First-principles data

| compound | symmetry | theory | remark | mixing enthalpy with respect to P$\bar{3}$m1 CaCu$_2$S$_2$ and P$\bar{3}$m1 CaCu$_2$Se$_2$ [meV per atom] |
|---|---|---|---|---|
| CaCu$_2$SeS | C2/m, #12 | r²SCAN-L | doubtful: it includes the strain energy of another functional's geometry | 3.902 |